{"formula": "amorphous SiO2 surface bearing 4.1 OH groups per nm²", "case": "reaction O-H* + Ru(EtCp)2 → O-Ru(EtCp)* + EtCpH (Ru(EtCp)2 = bis(ethylcyclopentadienyl)ruthenium) at a full inhibitor layer of hexamethyldisilazane (bound by SiMe3(NHSiMe3) + H* → SiC3H9* + SiC3H11N; 2.8 per nm²), 1.45 nm² supercell, gas pressure 10 Pa", "xc": "transition-state theory on ωB97M-V//r2SCAN+rVV10", "remark": "not checked against measurements; from a constrained structure, not a true saddle; one patch of a glass that a learned potential made; the slab has a lower form; with estimated vibrations", "log10 of the rate constant from the adsorbed state in s⁻¹ at 250 °C": -45.0}
{"formula": "amorphous form of InGaZnO4", "case": "O atom (neighbours Ga at 1.89 Å (which has 4 O), Zn at 2.00 Å (4 O), Zn at 2.12 Å (4 O), Zn at 2.13 Å (4 O); 2.41 Å from the defect) at an O vacancy (charge 0; the missing O was bonded to 1 In and 3 Zn; nearest metals In at 1.5 Å, Zn at 2.0 Å, Zn at 2.1 Å, Zn at 2.2 Å and Ga at 3.9 Å)", "xc": "LAK with a full core hole on r2SCAN geometries", "remark": "such values missed their lab check; a learned potential made the glass", "shift in the O K-edge absorption threshold with respect to the same atom without the defect [eV]": -0.11, "shift in the center of gravity of the O K-edge absorption relative to the same atom without the defect [eV]": -0.14}